Simulation summary

According to r2SCAN+rVV10, a wurtzite Al0.67Sc0.33N(0001) thin-film capacitor with its top and bottom Pt(111) electrodes shorted together (8 cation planes thick, ordered alloy with zigzag chains of the rarer cation, fcc Pt strained to fit the film, abrupt single-domain model, with W in place of the metal of the electrode's first plane at its top interface, polarized toward the top interface, planes counted from the interface that the polarization points away from) (remark: not checked against measurements; an electrode reconstructed) has an electronic density of states D(EF) in cation layer 7 of 0.0072 per eV per cation and an electronic density of states D(EF) in cation layer 8 of 0.034 per eV per cation.

According to r2SCAN+rVV10, (0001)-oriented wurtzite Al0.67Sc0.33N between short-circuited titanium-terminated TiN(111) electrodes (8 cation planes thick, ordered alloy with zigzag chains of the rarer cation, rock-salt TiN strained to fit the film, abrupt single-domain model, with Mo in place of the metal of the electrode's first plane at its top interface, polarized toward the top interface, planes counted from the interface that the polarization points away from) (remark: not checked against measurements; the electrode is strained by up to 5.6%) has an electronic density of states D(EF) in cation layer 7 of 0.012 per eV per cation and an electronic density of states D(EF) in cation layer 8 of 0.047 per eV per cation.

At the r2SCAN+rVV10 level, (0001)-oriented wurtzite Al0.67Sc0.33N between short-circuited ruthenium-terminated RuAl(001) electrodes (8 cation planes thick, ordered alloy with zigzag chains of the rarer cation, CsCl-type RuAl strained to fit the film, abrupt single-domain model, polarized from bottom to top, with one N moved from the film's outermost layer into the electrode at the top interface, one per 83 Å², neutral cell, planes counted from the interface that the polarization points away from) (remark: not checked against measurements; the electrode is strained by up to 5.5%) shows an electronic density of states D(EF) in cation layer 7 of 0.0088 per eV per cation and an electronic density of states D(EF) in cation layer 8 of 0.034 per eV per cation.

According to r2SCAN+rVV10, an MFM capacitor at 0 V (ferroelectric: Pca21 Hf0.5Zr0.5O2 (001), both electrodes: Si-terminated CoSi2 (001)) (8 cation planes thick, ordered alloy, fluorite-type CoSi2 strained to fit the film, abrupt single-domain model, polarization counted from cubic fluorite, with 1/2 N added for each outermost cation at its top interface, polarized away from the top interface, planes counted from the interface that the polarization points away from) (remark: not checked against measurements; the electrode is strained by up to 5.1%) has an electronic density of states D(EF) in cation layer 7 of 0.0062 per eV per cation and an electronic density of states D(EF) in cation layer 8 of 0.19 per eV per cation.

According to r2SCAN+rVV10, a short-circuited W(110)/Hf0.5Zr0.5O2(001)/W(110) capacitor with a polar Pca2_1 film (8 cation planes thick, ordered alloy, bcc W strained to fit the film, abrupt single-domain model, polarization counted from cubic fluorite, with Ta in place of the metal of the electrode's first plane at its top interface, polarized toward the top interface, planes counted from the interface that the polarization points away from) (remark: not checked against measurements) has an electronic density of states D(EF) in cation layer 7 of 0.017 per eV per cation and an electronic density of states D(EF) in cation layer 8 of 0.28 per eV per cation.